Computed values

We ran v2-sregTM on cubic Laves phase PuPt₂ and found that its total magnetic moment per atom is 1.73 μB/atom.

When Co₅Fe in Cmmm, No. 65 is calculated with HSE06, the total magnetic moment per atom is 2.09 μB/atom.

We ran HSE06 on Co4Pt5Cd in P4/mmm and found that its total magnetic moment per atom is 1.02 μB/atom.

We ran MS-B86bl on Cr2PdTe6 in P-31m (at 2 GPa) and found that its total magnetic moment per atom is 0.60 μB/atom.

When Ba3NiO4 in R-3c (+2% uniaxial strain along [0001]) is calculated with WC, the total magnetic moment per atom is 0.25 μB/atom.

When Co₄Pd₅ in I4/mmm, No. 139 is calculated with PBEsol, the total magnetic moment per atom is 0.97 μB/atom.

We ran TASK on MnFe₄Ni₃ in Pmm2, No. 25 and found that its total magnetic moment per atom is 2.09 μB/atom.

When BaCoCu₂ in R3̄m, No. 166 is calculated with HISS (remark: doubtful: the cell isn't fully relaxed), the total magnetic moment per atom is 0.48 μB/atom.

We ran BLYP on FePd2PtNi4 in Pmmm and found that its total magnetic moment per atom is 0.81 μB/atom.

We ran LDA (VWN) on L12 Fe₃Ga (-2.25% uniaxial strain along [111]) and found that its total magnetic moment per atom is 1.66 μB/atom.

When MnFe₄Al₃ in P4/mmm, No. 123 (-1% uniaxial strain along [001]) is calculated with HSE06, the total magnetic moment per atom is 1.88 μB/atom.

When paramontroseite VO₂ (-2.4% biaxial strain in the (010) plane) is calculated with optB88-vdW, the total magnetic moment per atom is 0.33 μB/atom.